InGaN2 [P-4m2] | DFT (PBE) | volume: 13.8 Å³ per atom